crystal  space group  system  theory  remark  result
trigonal Cd2SSe  P3m1  -  PET-MAD-S 1.6 (machine-learned potential)  -  lowest optical phonon at the zone centre (negative if imaginary) 40.57 cm⁻¹
rhombohedral Co3GeNiSi3  R3  -  PET-OMat-S (machine-learned potential)  -  lowest optical phonon at the zone centre (negative if imaginary) 156.5 cm⁻¹
cubic GeSc3Sn  Pm-3m  -  DFT-PBE  -  lowest optical phonon at the zone centre (negative if imaginary) 37.30 cm⁻¹
CdI2-type MgBr2  P-3m1  -0.5% biaxial strain in the (0001) plane  DFT (LDA)  doubtful  lowest optical phonon at the zone centre (negative if imaginary) 101.9 cm⁻¹
tetragonal Cl4Cs2Pd  P4/mmm  fixed Tl2PdCl4 cell  DFT-r2SCAN  -  lowest optical phonon at the zone centre (negative if imaginary) 71.27 cm⁻¹
cubic O3SrZr  Pm-3m  -  DFT-PBEsol  -  lowest optical phonon at the zone centre (negative if imaginary) -79.12 cm⁻¹
trigonal S6Ti2Zr  P-3m1  -  MACE-MPA-0+D3(BJ) (machine-learned potential)  -  lowest optical phonon at the zone centre (negative if imaginary) 22.43 cm⁻¹
InN  -  -  GFN1-xTB (tight binding)  -  lowest optical phonon at the zone centre (negative if imaginary) 67.87 cm⁻¹
ReO3-type O3W  -  uniaxially strained by +2.4% along [111], zero transverse strain  DFT-PBE  -  lowest optical phonon at the zone centre (negative if imaginary) -339.2 cm⁻¹
tetragonal Cr3Hf2N5  I4/mmm  -  PET-OMat-S (machine-learned potential)  not the ground state  lowest optical phonon at the zone centre (negative if imaginary) -186.4 cm⁻¹
monoclinic Be3O4Zn  Pm  -  DFT-PBEsol  -  lowest optical phonon at the zone centre (negative if imaginary) 159.2 cm⁻¹; mean electronic relative permittivity 3.473; long-wavelength refractive index (mean over directions) 1.863
MgS  P63mc  -  DFT-PBEsol  -  lowest optical phonon at the zone centre (negative if imaginary) 59.65 cm⁻¹